Computed values

We ran PBE+D3(BJ) on rhombohedral Sb2Te3 (No. 166) and found that its calculated gap between filled and empty levels is 0.049 eV.
When a neutral Zr-on-Hf antisite in HfZr2S6 (P-3m1) (36-atom cell) is calculated with PBEsol, the calculated gap between filled and empty levels is 0.000 eV.
We ran SCAN on a carbon dopant on a nitrogen site (C(N)) (site 4 of 4) in Y3Sc5N8 (No. 35) (12.5% C doping) and found that its calculated gap between filled and empty levels is 0.000 eV.
When C substituting for As (site 2 of 2) in Ga3As2Sb (P3m1) (25% C) is calculated with LDA, the calculated gap between filled and empty levels is 0.000 eV.
When a neutral molybdenum antisite on the tungsten site (Mo(W)) (next to 6 S) in W2Mo2S7Te (No. 156) (cell size N_atoms = 36) is calculated with rVV10, the calculated gap between filled and empty levels is 0.031 eV.
When a silicon dopant on a nitrogen site (Si(N)) (site 6 of 6) in GaAlN2 (No. 156) (1-in-24 replacement) is calculated with PBEsol, the calculated gap between filled and empty levels is 0.000 eV.
When a neutral O interstitial in GeSb2Te4 (R3m) (28-atom cell) is calculated with r²SCAN+rVV10, the calculated gap between filled and empty levels is 0.174 eV.
We ran LDA on an antimony dopant on a silicon site (Sb(Si)) (site 3 of 4) in Sn3Si5Ge8 (No. 25) (1-in-10 replacement) and found that its calculated gap between filled and empty levels is 0.000 eV.
When Zn substituting for Hg in CdHgTe2 (P3m1) (1 in 9) is calculated with PBE, the calculated gap between filled and empty levels is 0.169 eV.
When Al8As2PN5 (C222) (far pair) is calculated with PBE, the calculated gap between filled and empty levels is 0.000 eV.
We ran PBE on SnSi11 (No. 8) and found that its calculated gap between filled and empty levels is 0.084 eV.
When a neutral selenium antisite on the platinum site (Se(Pt)) in SnPtS2Se2 (No. 156) (cell size N_atoms = 24) is calculated with LAK, the calculated gap between filled and empty levels is 0.181 eV.
We ran PBE on a gallium dopant on a zinc site (Ga(Zn)) in RbZn4As3 (No. 123) (25% Ga doping) and found that its calculated gap between filled and empty levels is 0.000 eV.
We ran HSE06@PBE on a neutral native nitrogen interstitial (N(i)) in cubic AlN (No. 216) (cell size N_atoms = 54) and found that its calculated gap between filled and empty levels is 2.405 eV and its largest spin moment on one atom is 0.239 μB.
When a zinc dopant on an aluminum site (Zn(Al)) (site 1 of 2) in B3Al2P5 (No. 8) (1-in-6 replacement) is calculated with vdW-DF, the calculated gap between filled and empty levels is 0.000 eV.
We ran HSE06+D3(BJ) on a zinc dopant on a cadmium site (Zn(Cd)) in zincblende CdSe (No. 216) (1-in-16 replacement) and found that its calculated gap between filled and empty levels is 1.694 eV.